Q: What does r²SCAN+SOC give for ordered Mo0.5W0.5Se2 in C2/m, monoclinic (remark: doubtful: it includes the strain energy of another functional's geometry)?
A: The formation energy is -0.7 eV/atom.